Relaxed structures from a DFT study of the reaction H2(g) + Cl* → H* + HCl(g) (exchange with a surface group; the molecule's H atom bonds to the surface group's Cl atom, and the rest of the molecule stays on the surface) at a surface Ga atom on otherwise clean GaAs(111)A-2×2

They can include metastable forms and reference structures, such as a clean host or a free molecule. Learned potentials proposed many of the starting structures, and made any amorphous part.

A slab (As48ClGa45H12), relaxed in r2SCAN+rVV10 with the first 33 atoms held:
106
Lattice="13.834 0 0 6.917 11.9806 0 0 0 27.5" pbc="T T F"
H 6.917 0 6
H 3.458 1.997 6
H 10.375 1.997 6
H 13.834 3.994 6
H 3.459 5.99 6
H 10.376 5.99 6
H 6.917 7.987 6
H 10.376 9.984 6
H 17.293 9.984 6
As 0 0 7.53
As 6.917 0 7.53
As 3.458 1.997 7.53
As 10.375 1.997 7.53
As 6.917 3.994 7.53
As 13.834 3.994 7.53
As 3.459 5.99 7.53
As 10.376 5.99 7.53
As 6.917 7.987 7.53
As 13.834 7.987 7.53
As 10.376 9.984 7.53
As 17.293 9.984 7.53
Ga 2.306 0 8.345
Ga 9.223 0 8.345
Ga 5.764 1.997 8.345
Ga 12.681 1.997 8.345
Ga 2.306 3.994 8.345
Ga 9.223 3.994 8.345
Ga 5.764 5.99 8.345
Ga 12.681 5.99 8.345
Ga 9.223 7.987 8.345
Ga 16.14 7.987 8.345
Ga 5.764 9.984 8.345
Ga 12.681 9.984 8.345
As 2.357 0.001 10.797
As 9.223 0 10.766
As 5.728 1.95 10.791
As 12.655 2.045 10.795
As 9.278 3.994 10.795
As 16.138 3.994 10.768
As 12.659 5.95 10.79
As 5.737 6.035 10.796
As 9.222 7.988 10.768
As 16.194 7.985 10.795
As 5.742 9.93 10.79
As 12.655 10.031 10.795
Ga 8.05 2.014 11.549
Ga 1.143 1.981 11.573
Ga 4.627 3.994 11.569
Ga 8.061 5.973 11.564
Ga 14.979 6.007 11.573
Ga 11.547 7.988 11.565
Ga 8.062 10 11.573
Ga 14.979 9.965 11.564
Ga 18.47 11.973 11.55
Ga 11.535 4.004 11.714
Ga 4.612 7.985 11.722
Ga 11.525 11.979 11.722
As 8.053 1.981 14.001
As 14.99 2.017 14.026
As 4.591 3.992 14.025
As 8.078 6.007 14.021
As 14.984 5.961 14.023
As 11.515 7.989 14.017
As 8.072 9.98 14.026
As 14.997 9.99 14.018
As 18.446 11.955 13.999
As 11.542 4.01 14.131
As 4.612 7.981 14.139
As 11.522 11.978 14.14
Ga 13.838 0.016 14.824
Ga 10.368 1.97 14.771
Ga 6.914 4 14.795
Ga 13.837 7.977 14.796
Ga 3.441 2.013 14.934
Ga 10.364 6.017 14.93
Ga 17.27 5.971 14.927
Ga 6.941 7.991 14.93
Ga 10.36 9.96 14.93
Ga 17.283 9.996 14.928
Ga 13.853 11.97 14.916
Ga 13.854 3.981 14.979
As 10.477 2.097 17.216
As 6.845 3.994 17.305
As 13.834 7.977 17.294
As 6.935 11.957 17.297
As 3.296 2.245 17.422
As 14.156 4.011 17.424
As 17.134 5.748 17.418
Ga 5.649 6.18 17.447
As 10.249 6.315 17.412
As 7.229 7.973 17.417
As 10.247 9.734 17.416
Ga 12.607 10.116 17.444
As 17.18 10.227 17.413
As 14.116 11.977 17.404
Ga 5.644 1.809 17.456
Ga 9.265 4.148 17.512
Ga 12.601 5.809 17.481
Ga 16.309 7.996 17.45
Ga 5.71 9.822 17.478
Ga 9.397 11.968 17.468
H 9.62 1.011 17.813
Ga 12.801 2.098 18.052
Cl 12.56 1.951 20.234
H 9.753 3.534 20.283
H 9.112 3.916 20.325

A slab (As48ClGa45H12), relaxed in r2SCAN+rVV10 with the first 33 atoms held:
106
Lattice="13.834 0 0 6.917 11.9806 0 0 0 27.5" pbc="T T F"
H 6.917 0 6
H 3.458 1.997 6
H 10.375 1.997 6
H 13.834 3.994 6
H 3.459 5.99 6
H 10.376 5.99 6
H 6.917 7.987 6
H 10.376 9.984 6
H 17.293 9.984 6
As 0 0 7.53
As 6.917 0 7.53
As 3.458 1.997 7.53
As 10.375 1.997 7.53
As 6.917 3.994 7.53
As 13.834 3.994 7.53
As 3.459 5.99 7.53
As 10.376 5.99 7.53
As 6.917 7.987 7.53
As 13.834 7.987 7.53
As 10.376 9.984 7.53
As 17.293 9.984 7.53
Ga 2.306 0 8.345
Ga 9.223 0 8.345
Ga 5.764 1.997 8.345
Ga 12.681 1.997 8.345
Ga 2.306 3.994 8.345
Ga 9.223 3.994 8.345
Ga 5.764 5.99 8.345
Ga 12.681 5.99 8.345
Ga 9.223 7.987 8.345
Ga 16.14 7.987 8.345
Ga 5.764 9.984 8.345
Ga 12.681 9.984 8.345
As 2.359 -0.001 10.796
As 9.221 0 10.766
As 5.729 1.952 10.791
As 12.654 2.045 10.795
As 2.305 3.995 10.767
As 9.277 3.995 10.795
As 5.739 6.035 10.796
As 12.656 5.951 10.791
As 9.223 7.987 10.768
As 16.194 7.988 10.795
As 5.74 9.931 10.791
As 12.652 10.03 10.795
Ga 1.143 1.98 11.563
Ga 8.052 2.015 11.552
Ga 4.628 3.995 11.571
Ga 8.062 5.974 11.572
Ga 14.977 6.008 11.564
Ga 11.546 7.988 11.573
Ga 8.061 9.999 11.568
Ga 14.975 9.967 11.565
Ga 18.468 11.974 11.551
Ga 4.611 -0.001 11.722
Ga 11.534 4.003 11.715
Ga 4.612 7.984 11.721
As 1.165 2.012 14.019
As 8.049 1.985 14.003
As 4.605 3.994 14.024
As 8.086 6.004 14.024
As 14.995 5.981 14.017
As 11.503 7.97 14.023
As 8.079 9.965 14.024
As 14.987 9.996 14.019
As 18.437 11.962 14.005
As 11.535 4.014 14.132
As 4.612 7.981 14.139
As 11.524 11.978 14.139
Ga 0.007 0 14.791
Ga 10.357 1.98 14.785
Ga 6.927 4.006 14.819
Ga 13.823 7.985 14.796
Ga 3.452 2.019 14.929
Ga 13.863 3.995 14.924
Ga 3.446 5.966 14.93
Ga 6.94 7.979 14.931
Ga 10.37 9.955 14.928
Ga 17.274 9.994 14.916
Ga 13.85 11.979 14.93
Ga 10.354 6.001 14.98
As 10.41 2.141 17.238
As 6.88 4 17.288
As 13.821 7.985 17.294
As 6.95 11.923 17.302
As 7.184 0.025 17.416
As 3.29 2.259 17.415
As 14.183 4.047 17.41
As 17.136 5.758 17.417
As 10.231 6.276 17.424
As 7.214 7.97 17.418
Ga 16.289 7.991 17.445
As 10.24 9.728 17.417
As 17.149 10.226 17.404
Ga 9.441 11.977 17.447
Ga 5.651 1.868 17.477
Ga 12.797 2.116 17.493
Ga 12.566 5.829 17.481
Ga 5.664 6.136 17.467
Ga 5.663 9.786 17.456
Ga 12.602 10.136 17.451
H 9.915 0.842 17.819
Ga 9.236 4.155 18.065
Cl 9.177 3.903 20.243
H 9.054 8.027 20.21
H 9.025 8.016 20.953

A slab (As48ClGa45H12), relaxed in r2SCAN+rVV10 with the first 33 atoms held:
106
Lattice="13.834 0 0 6.917 11.9806 0 0 0 27.5" pbc="T T F"
H 6.917 0 6
H 3.458 1.997 6
H 10.375 1.997 6
H 13.834 3.994 6
H 3.459 5.99 6
H 10.376 5.99 6
H 6.917 7.987 6
H 10.376 9.984 6
H 17.293 9.984 6
As 0 0 7.53
As 6.917 0 7.53
As 3.458 1.997 7.53
As 10.375 1.997 7.53
As 6.917 3.994 7.53
As 13.834 3.994 7.53
As 3.459 5.99 7.53
As 10.376 5.99 7.53
As 6.917 7.987 7.53
As 13.834 7.987 7.53
As 10.376 9.984 7.53
As 17.293 9.984 7.53
Ga 2.306 0 8.345
Ga 9.223 0 8.345
Ga 5.764 1.997 8.345
Ga 12.681 1.997 8.345
Ga 2.306 3.994 8.345
Ga 9.223 3.994 8.345
Ga 5.764 5.99 8.345
Ga 12.681 5.99 8.345
Ga 9.223 7.987 8.345
Ga 16.14 7.987 8.345
Ga 5.764 9.984 8.345
Ga 12.681 9.984 8.345
As 5.731 1.952 10.794
As 12.656 2.044 10.793
As 9.277 3.995 10.793
As 16.136 3.994 10.768
As 5.734 6.037 10.793
As 12.658 5.951 10.791
As 9.224 7.985 10.768
As 16.193 7.987 10.796
As 5.741 9.933 10.794
As 12.655 10.03 10.795
As 9.278 11.978 10.793
As 16.138 11.978 10.769
Ga 1.146 1.976 11.563
Ga 8.055 2.015 11.553
Ga 4.626 3.996 11.568
Ga 8.055 5.973 11.563
Ga 14.978 6.008 11.574
Ga 11.549 7.989 11.572
Ga 8.065 9.998 11.566
Ga 14.976 9.964 11.572
Ga 18.468 11.976 11.552
Ga 11.534 4.002 11.708
Ga 4.61 7.986 11.723
Ga 11.529 11.979 11.723
As 8.053 1.982 14.011
As 14.991 2.019 14.012
As 4.589 3.998 14.024
As 8.086 6.004 14.012
As 14.986 5.974 14.026
As 11.515 7.979 14.022
As 8.086 9.965 14.023
As 14.983 9.977 14.027
As 18.44 11.959 14.009
As 11.544 4.018 14.121
As 4.611 7.983 14.141
As 11.526 11.978 14.141
Ga 0.016 0.003 14.785
Ga 10.371 1.989 14.773
Ga 6.913 4.009 14.79
Ga 13.822 7.967 14.843
Ga 3.442 2.015 14.92
Ga 10.367 6.008 14.947
Ga 17.268 5.975 14.938
Ga 6.943 7.98 14.921
Ga 10.376 9.954 14.937
Ga 17.27 9.994 14.922
Ga 13.856 11.966 14.925
Ga 13.855 3.993 14.953
As 10.449 2.126 17.263
As 6.827 3.997 17.301
As 13.811 7.954 17.317
As 6.96 11.908 17.297
As 7.201 0.012 17.412
As 3.293 2.274 17.411
As 14.174 4.061 17.389
As 17.135 5.778 17.428
As 10.259 6.321 17.373
As 7.239 7.984 17.413
As 10.265 9.743 17.427
Ga 5.665 9.78 17.449
As 17.158 10.236 17.409
Ga 2.533 0.005 17.451
Ga 5.636 1.809 17.452
Ga 12.864 2.116 17.52
Ga 9.233 4.211 17.543
Ga 5.652 6.192 17.455
Ga 16.257 8.013 17.476
Ga 12.641 10.101 17.476
H 9.754 0.899 17.798
Ga 12.572 5.813 17.979
Cl 12.558 5.837 20.197
H 9.188 3.916 20.345
H 9.772 4.381 20.291

A slab (As48Ga45H11), relaxed in r2SCAN+rVV10 with the first 33 atoms held:
104
Lattice="13.834 0 0 6.917 11.9806 0 0 0 27.5" pbc="T T F"
H 6.917 0 6
H 3.458 1.997 6
H 10.375 1.997 6
H 13.834 3.994 6
H 3.459 5.99 6
H 10.376 5.99 6
H 6.917 7.987 6
H 10.376 9.984 6
H 17.293 9.984 6
As 0 0 7.53
As 6.917 0 7.53
As 3.458 1.997 7.53
As 10.375 1.997 7.53
As 6.917 3.994 7.53
As 13.834 3.994 7.53
As 3.459 5.99 7.53
As 10.376 5.99 7.53
As 6.917 7.987 7.53
As 13.834 7.987 7.53
As 10.376 9.984 7.53
As 17.293 9.984 7.53
Ga 2.306 0 8.345
Ga 9.223 0 8.345
Ga 5.764 1.997 8.345
Ga 12.681 1.997 8.345
Ga 2.306 3.994 8.345
Ga 9.223 3.994 8.345
Ga 5.764 5.99 8.345
Ga 12.681 5.99 8.345
Ga 9.223 7.987 8.345
Ga 16.14 7.987 8.345
Ga 5.764 9.984 8.345
Ga 12.681 9.984 8.345
As 9.219 0.001 10.768
As 5.728 1.954 10.792
As 12.654 2.045 10.794
As 2.307 3.995 10.766
As 9.278 3.995 10.795
As 5.74 6.037 10.797
As 12.654 5.952 10.791
As 9.221 7.988 10.768
As 16.193 7.989 10.796
As 5.738 9.935 10.791
As 12.65 10.029 10.795
As 9.277 11.978 10.795
Ga 1.144 1.979 11.56
Ga 8.051 2.015 11.555
Ga 4.63 3.997 11.572
Ga 8.063 5.976 11.574
Ga 14.977 6.007 11.563
Ga 11.545 7.988 11.575
Ga 8.059 9.999 11.568
Ga 14.971 9.968 11.565
Ga 18.468 11.976 11.553
Ga 11.535 4.003 11.713
Ga 4.614 7.984 11.72
Ga 11.529 11.978 11.721
As 1.165 2.011 14.015
As 8.052 1.985 14.004
As 4.609 3.993 14.025
As 8.088 6.003 14.026
As 14.995 5.983 14.014
As 11.499 7.965 14.027
As 8.079 9.965 14.022
As 14.984 9.997 14.019
As 18.433 11.966 14.008
As 11.536 4.014 14.127
As 4.614 7.983 14.138
As 11.525 11.977 14.138
Ga 0.005 -0.001 14.786
Ga 10.357 1.988 14.794
Ga 6.933 4.005 14.824
Ga 13.82 7.985 14.793
Ga 6.932 0.002 14.932
Ga 3.452 2.019 14.926
Ga 13.864 3.996 14.916
Ga 3.447 5.966 14.925
Ga 6.943 7.979 14.932
Ga 10.37 9.953 14.926
Ga 17.272 9.994 14.912
Ga 10.353 5.992 14.991
As 10.4 2.152 17.247
As 6.898 4.003 17.291
As 13.815 7.983 17.29
As 6.945 11.922 17.297
As 7.177 0.031 17.417
As 3.284 2.258 17.411
As 14.184 4.046 17.401
As 17.134 5.755 17.413
As 10.222 6.243 17.432
As 7.212 7.967 17.422
Ga 16.284 7.986 17.441
As 10.237 9.726 17.415
Ga 5.66 9.783 17.447
Ga 12.599 10.137 17.447
As 17.145 10.219 17.402
Ga 9.439 11.976 17.438
Ga 5.648 1.885 17.467
Ga 12.792 2.117 17.473
Ga 12.56 5.823 17.471
Ga 5.662 6.13 17.457
H 9.952 0.815 17.782
Ga 9.23 4.139 18.177
H 9.173 3.946 19.721
